[r²SCAN] tetragonal Ta₄Ru₅Ge [P4/mmm]: partial DOS of Ta 5d states at EF per eV and Ta atom = 0.87, partial DOS of Ru 4d states at EF per eV and Ru atom = 0.58, partial DOS of Ge 4s states at EF per eV and Ge atom = 0.11, partial DOS of Ge 4p states at EF per eV and Ge atom = 0.058
[r²SCAN] orthorhombic MoCo₂Rh [Amm2]: magnetic moment = 0.00 μB per atom